## otherwise H-passivated Si(001)-2×1 surface with rebonded SB steps, reaction SiH2Cl2(g) → SiHCl2* + H* (dissociative adsorption) at the two atoms of the upper terrace's last dimer (bare Si and bare Si), cell cross-section 4.73 nm² parallel to the surface
transition-state theory on HSE06-D3(BJ)//r²SCAN+rVV10 with a CCSD(T) cluster correction results
remark: r2SCAN+rVV10 missed its lab check on barriers
log₁₀ of the first-order rate constant for reaction from the adsorbed state, in s⁻¹, at 800 °C: 9.3
log₁₀ of the first-order rate constant for reaction from the adsorbed state, in s⁻¹, at 1000 °C: 9.6

## α-cristobalite SiO2(101) with 4.9 Q3 silanols (single Si-OH) per nm², reaction O-Hf(OMe)3* + H2O → O-Hf(OH)(OMe)2* + MeOH (co-reactant's ligand exchange; following O-H* + Hf(OMe)4 → O-Hf(OMe)3* + MeOH; the grafted Hf is bonded to one O and one OH of the surface), cell cross-section 1.63 nm² parallel to the surface
transition-state theory on HSE06-D3(BJ)//r²SCAN+rVV10 results
remark: r2SCAN+rVV10 missed its lab check on barriers; the products lie above the transition state
log₁₀ of the first-order rate constant for reaction from the adsorbed state, in s⁻¹, at 100 °C: 8.9
log₁₀ of the first-order rate constant for reaction from the adsorbed state, in s⁻¹, at 200 °C: 9.6
log₁₀ of the first-order rate constant for reaction from the adsorbed state, in s⁻¹, at 300 °C: 10.1
log₁₀ of the first-order rate constant for reaction from the adsorbed state, in s⁻¹, at 400 °C: 10.4